| compound | symmetry | system | theory | remark | result | experiment |
|---|---|---|---|---|---|---|
| pyrite-type SiN$_{2}$ | - | (100) surface plane | r2SCAN+rVV10 | - | E$_{vac}$ − E$_{VBM}$ 6.14 eV | - |
| monoclinic ordered Hg$_{0.5}$Zn$_{0.5}$F$_{2}$ | P2/c | - | r2SCAN meta-GGA | - | magnetic moment per atom 0.00 Bohr magnetons per atom | - |
| orthorhombic ZnThO$_{3}$ | Pnma | - | r2SCAN meta-GGA | - | bulk modulus 162 GPa | - |
| monoclinic SrLa$_{2}$CoO$_{6}$ | P2/m | - | r2SCAN+U | - | heat of formation -2.80 eV/atom | - |
| monoclinic ZrWO$_{4}$ | C2/m | - | r2SCAN meta-GGA | - | bulk modulus 167 GPa | - |
| hexagonal thallium bismuth diselenide | P6$_{3}$/mmc | (10-12) surface plane | r2SCAN+rVV10 | - | surface formation energy 0.43 J m-2 | - |
| rhombohedral HoAgO$_{2}$ | R-3m | - | r2SCAN meta-GGA | 4f moments left out | magnetic moment per atom 0.00 Bohr magnetons per atom | - |
| monoclinic IrTaNbO$_{7}$ | P2$_{1}$/c | - | r2SCAN+rVV10 | - | volume 11.4 Å3/atom | - |
| rhombohedral ZrNbMn$_{4}$ | R3m | (11-23) surface plane | r2SCAN+rVV10 | - | surface formation energy 2.26 J m-2 | - |
| Cr4Sb2P3 | C2/m | - | r2SCAN+rVV10 | the magnetic order is undecided | site magnetic moment (max.) 2.82 Bohr magnetons; spontaneous magnetization 0.43 T; Fermi-level spin polarization magnitude 32 %; energy gain of the FM state over the most stable alternative spin configuration -64 meV per magnetic atom | - |
| rhombohedral YRu$_{3}$Te$_{3}$O$_{18}$ | R32 | - | r2SCAN meta-GGA | the magnetic order is undecided | site magnetic moment (max.) 1.45 Bohr magnetons; spontaneous magnetization 0.10 T; energy gain of the FM state over the most stable alternative spin configuration -32 meV per magnetic atom | - |
| hexagonal calcium monoaluminate | P6$_{3}$ | - | r2SCAN meta-GGA | - | magnetic moment per atom 0.00 Bohr magnetons per atom | - |
| orthorhombic NiAl$_{5}$O$_{6}$(OH)$_{6}$ | Pmc2$_{1}$ | - | r2SCAN+U | the magnetic order is undecided | site magnetic moment (max.) 0.98 Bohr magnetons; spontaneous magnetization 0.07 T; energy gain of the FM state over the most stable alternative spin configuration 0.0 meV per magnetic atom | - |
| trigonal Co$_{4}$Rh$_{5}$Pt | P-3m1 | - | r2SCAN meta-GGA | - | density ρ 12.17 g/cm3; energy relative to competing phases 60 meV per atom; E$_{coh}$ 5.17 eV/atom; total density of states (TDOS) at E$_{F}$ 0.87 per eV per atom | - |
| AlF3 | R3 | - | r2SCAN meta-GGA | - | density ρ 2.31 g/cm3; energy relative to competing phases 227 meV per atom; E$_{coh}$ 5.20 eV/atom | AlF3 (R-3c): density = 3.07 g/cm³ (288 to 298 K), cohesive energy = 5.35 eV per atom (heats of formation) |
| Mn3Pd | P63/mmc | - | r2SCAN meta-GGA | - | bulk modulus 104 GPa | - |